Crystal	Case	Functional	Remark	Result
am-Ga2O3	O atom (bonded to 3 Ga; 2.66 Å from the defect) at an O vacancy holding two H (charge 0; as two H on metals; the missing O was bonded to 3 Ga; nearest metals Ga at 1.7 Å, Ga at 1.9 Å, Ga at 2.1 Å, Ga at 2.9 Å and Ga at 3.2 Å)	LAK on r2SCAN geometries	such values missed their lab check; a learned potential made the glass	¹⁷O quadrupolar coupling constant C_Q 3.71 MHz
amorphous In-Ga oxide (In:Ga = 3:1)	O atom (bonded to 1 In and 2 Ga; 2.87 Å from the defect) at interstitial H (charge +1; as a hydroxyl; nearest metals In at 2.8 Å, Ga at 2.9 Å, In at 2.9 Å, In at 3.1 Å and In at 3.1 Å)	LAK on r2SCAN geometries	such values missed their lab check; a learned potential made the glass; includes a lasting rearrangement of the glass	¹⁷O quadrupolar coupling constant C_Q 5.22 MHz
amorphous In-Ga mixed oxide with a molar In-to-Ga ratio of 2:1	O atom (bonded to 2 In and 1 Ga at 1.86 to 2.29 Å), defect-free, quenched sample 1	r2SCAN	such values missed their lab check; a learned potential made the glass	¹⁷O quadrupolar coupling constant C_Q 5.81 MHz; quadrupolar asymmetry parameter η_Q 0.48
amorphous Ga-Zn mixed oxide with a molar Ga-to-Zn ratio of 5:1	O atom (bonded to 2 Ga and 1 Zn; 2.69 Å from the defect) at interstitial H (charge -1; as a hydroxyl; nearest metals Ga at 2.5 Å, Ga at 2.6 Å, Ga at 2.6 Å, Ga at 2.7 Å and Ga at 2.8 Å)	LAK on r2SCAN geometries	such values missed their lab check; a learned potential made the glass; metals trap two of the electrons, and in HSE06 such forms are almost never as stable as charge +1; the sign means little, as η is near 1	¹⁷O quadrupolar coupling constant C_Q 3.76 MHz
amorphous In-Zn mixed oxide with a molar In-to-Zn ratio of 2:1	O atom (bonded to 4 In; 2.18 Å from the defect) at interstitial H (charge -1; as a hydroxyl; nearest metals Zn at 2.3 Å, Zn at 2.5 Å, In at 2.7 Å, In at 2.9 Å and In at 2.9 Å)	LAK on r2SCAN geometries	such values missed their lab check; a learned potential made the glass; it may ionize in a larger cell; metals trap two of the electrons, and in HSE06 such forms are almost never as stable as charge +1; includes a lasting rearrangement of the glass	¹⁷O quadrupolar coupling constant C_Q 2.78 MHz
am-InGaZnO4	O atom (bonded to 2 In and 2 Zn; 3.86 Å from the defect) at an O vacancy holding one H (charge -1; as H on metal; the missing O was bonded to 1 In, 1 Ga and 1 Zn; nearest metals Zn at 2.0 Å, In at 2.1 Å, Ga at 2.2 Å, Ga at 2.6 Å and Ga at 2.9 Å)	HSE06 on r2SCAN geometries	such values missed their lab check; a learned potential made the glass; it may ionize in a larger cell; metals trap two of the electrons, and in HSE06 such forms are almost never as stable as charge +1	¹⁷O quadrupolar coupling constant C_Q -2.61 MHz
In-Ga-Zn oxide (amorphous, 1:1:4 metal atomic ratio)	O atom (bonded to 1 In and 3 Zn at 1.92 to 2.15 Å), defect-free, quenched sample 2	r2SCAN with semicore states	such values missed their lab check; a learned potential made the glass	¹⁷O quadrupolar coupling constant C_Q -3.32 MHz
In-Ga-Zn oxide (amorphous, 5:1:3 metal atomic ratio)	O atom (neighbours Zn at 1.99 Å (which has 4 O), In at 2.13 Å (5 O), In at 2.15 Å (5 O), In at 2.19 Å (5 O); 2.43 Å from the defect) at an O vacancy holding one H (charge +1; as H on metal; the missing O was bonded to 3 In and 1 Zn; nearest metals In at 2.0 Å, In at 2.4 Å, In at 2.5 Å, Zn at 2.9 Å and In at 3.4 Å)	r2SCAN	such values missed their lab check; a learned potential made the glass; the structure isn't a minimum in HSE06; the sign means little, as η is near 1	¹⁷O quadrupolar coupling constant C_Q 1.47 MHz; quadrupolar asymmetry parameter η_Q 0.86
In-Ga-Zn oxide (amorphous, 1:2:1 metal atomic ratio)	O atom (bonded to 2 Ga; to 3 Ga without the defect; 3.10 Å from the defect) at an O vacancy (charge +2; the missing O was bonded to 2 Ga and 1 Zn; nearest metals Zn at 2.1 Å, Ga at 2.7 Å, Ga at 2.9 Å, Ga at 3.3 Å and Ga at 3.3 Å)	HSE06 on r2SCAN geometries	such values missed their lab check; a learned potential made the glass; includes a lasting rearrangement of the glass	¹⁷O quadrupolar coupling constant C_Q -4.68 MHz
In-Ga-Zn oxide (amorphous, 3:1:1 metal atomic ratio)	O atom (bonded to 3 In at 2.07 to 2.12 Å), defect-free, quenched sample 2	LAK on r2SCAN geometries	such values missed their lab check; a learned potential made the glass	¹⁷O quadrupolar coupling constant C_Q 5.68 MHz
In-Ga-Zn oxide (amorphous, 4:1:1 metal atomic ratio)	O atom (bonded to 3 In and 1 Ga; 3.12 Å from the defect) at an O vacancy holding one H (charge -1; as H on metal; the missing O was bonded to 3 In and 1 Zn; nearest metals Ga at 1.7 Å, In at 1.7 Å, In at 2.5 Å, In at 2.9 Å and Zn at 3.2 Å)	r2SCAN	such values missed their lab check; a learned potential made the glass; metals trap two of the electrons, and in HSE06 such forms are almost never as stable as charge +1; the sign means little, as η is near 1	¹⁷O quadrupolar coupling constant C_Q 2.54 MHz; quadrupolar asymmetry parameter η_Q 0.97
In-Ga-Zn oxide (amorphous, 1:3:2 metal atomic ratio)	O atom (bonded to 1 In, 1 Ga and 1 Zn; 2.73 Å from the defect) at an O vacancy holding one H (charge -1; as H on metal; the missing O was bonded to 1 In, 1 Ga and 1 Zn; nearest metals Zn at 1.5 Å, Ga at 1.6 Å, In at 2.4 Å, Ga at 3.1 Å and Zn at 3.3 Å)	r2SCAN	such values missed their lab check; a learned potential made the glass; the structure isn't a minimum in HSE06; metals trap two of the electrons, and in HSE06 such forms are almost never as stable as charge +1	¹⁷O quadrupolar coupling constant C_Q 4.00 MHz; quadrupolar asymmetry parameter η_Q 0.68